Simulation summary

We ran r2SCAN, from the optical spectrum on intermetallic Sc11Mg9Rh4 (Cmmm) and found that its free-carrier plasma frequency ωp is 2.46 eV.